(11-20) intermetallic Pd3Cu3Zn2Al4 surface (No. 164), slab: large; BEEF-vdW, on RPBE's structures; BEEF-vdW hydrogen adsorption energy E_ads 0.13 eV; CO adsorption energy (BEEF-vdW) -0.45 eV; ΔE_H* − ΔE_CO* (BEEF-vdW) 0.58 eV
Al2TiO5 (aluminum titanate) (No. 62); r2SCAN; atomic volume 11 Å3/atom